Simulation summary

crystal, space group, functional, remark, magnetization M [μ_B/atom], measured
α-LiGaO2, R-3m, HSE06, -, 0.00, -
tetragonal ZnLaSb2, P4/nmm, r²SCAN, -, 0.00, -
trigonal HfLuSbO6, P321, r2SCANh, -, 0.00, -
rhombohedral Bi2Ca2TeCl5, R-3m, r2SCAN+rVV10, -, 0.00, -
trigonal Ca2SCl2, P-3m1, r2SCAN+rVV10, -, 0.00, -
rhombohedral Co4Mn3, R-3, r²SCAN, -, 2.16, -
monoclinic VAg2O4, C2/m, r²SCAN, -, 0.00, -
cubic PaAcRa2O6, Fm-3m, r²SCAN, -, 0.00, -
monoclinic CrNa2Te2, C2/m, r2SCAN+rVV10, -, 0.00, -
tetragonal Fe2TiO4 (iron orthotitanate), I4_1/a, r2SCAN+U, -, 1.14, "Fe2TiO4 (spinel, Fd-3m): saturation moment per atom 0.0514 μB"
orthorhombic RuCrSr2O6, Cmc2_1, r²SCAN, -, 0.00, -
A-site-ordered perovskite Fe4Cu3HoO12, Im-3, r2SCAN+U, 4f moments left out, 0.00, -
rhombohedral GaCo5Fe4, R-3m, r²SCAN, -, 2.00, -
tetragonal NiCs4OF4, I4/mmm, r2SCAN+U, -, 0.00, -
Rb2Ag2HfSe4, C222, r2SCAN+rVV10, -, 0.00, -
monoclinic Ir3InS6, P2, r²SCAN, -, 0.00, -
rhombohedral MgS2, R-3m, HSEsol, -, 0.00, -
Na2Mn2Cl3F3, R32, r2SCAN+U, -, 0.00, -
Co5Al3O12, Pc, r2SCAN+U, -, 0.00, -
tetragonal RbClF4, I4/mcm, r²SCAN, -, 0.00, -
rhombohedral Nb2Fe5O12, R3, r2SCAN+rVV10, the magnetic order is undecided, 0.00, -
cubic Tl3KCl4, Im-3m, r2SCAN+rVV10, -, 0.00, -
V2Br5Cl, Fdd2, r2SCAN+U+rVV10, -, 0.00, -
hexagonal RbCdBr3 (rubidium cadmium bromide), P6_3/mmc, r2SCAN+rVV10, -, 0.00, -